DFT results

Q: What does r2SCANh give for Ag8PbMg16HgGa6S32 (P-42m)?
A: The formation energy is -1.1 eV/atom.

Q: What does r2SCAN meta-GGA give for rhombohedral Ga$_2$Co$_2$GeAs (R3m)?
A: The formation energy is -0.1 eV/atom.

Task: estimate the r2SCAN meta-GGA result for rhombohedral ScH$_2$Br (R$\bar{3}$m).
Answer: formation energy -1.1 eV/atom

Q: What does DFT (PBEsol) give for trigonal NbTi$_2$Ga$_3$Ba$_3$O$_{14}$ (P321)?
A: The formation energy is -2.7 eV/atom.